First-principles data

Compound; Case; Method; Remark; Result
Ge(111) surface with each topmost Ge atom bonded to one H atom; etch step (*Ge)GeH3 → *GeH + GeH2(g) (GeH2 leaving), 1.25 nm² surface cell; r²SCAN+rVV10; -; zero-point correction to the reaction energy (to the separated products) -0.13 eV
the reaction Ni(tmeda)Cl2(g) + 6 SiH3Cl(g) → NiSi2(s) + tmeda(g) + 4 SiH2Cl2(g) + 5 H2(g); tmeda: tetramethylethylenediamine; ωB97M(2) with measured sublimation enthalpies and rev-vdW-DF2's formation energy of the solid; the same calculation in ωB97M-V missed its lab check; reaction enthalpy at 298 K -1.77 eV
baddeleyite-type HfO2; Nb_Hf–F_i complex, charge -1, spin 1/2, about C1 symmetry, nucleus: Hf with 7 O at 2.04 to 2.26 Å, 3.44 Å from the atom with the most spin; DFT-HSE06; "hardly checked against measurements for such a metal; the isotropic part lacks core polarization"; "principal ¹⁷⁷Hf hyperfine value (smallest in size) 12.5 MHz; principal ¹⁷⁷Hf hyperfine value (middle in size) 13.1 MHz; principal ¹⁷⁷Hf hyperfine value (largest in size) 13.7 MHz"
HCOO adsorbate on Ir(111) predosed with 1.9 hfac per square nanometre; 1.61 nm² cell, hfac: hexafluoroacetylacetonate; rev-vdW-DF2; -; "net Bader charge on the adsorbate -0.42 e; work function change on adsorption -0.20 eV; highest harmonic wavenumber of the adsorbate 2994 cm-1"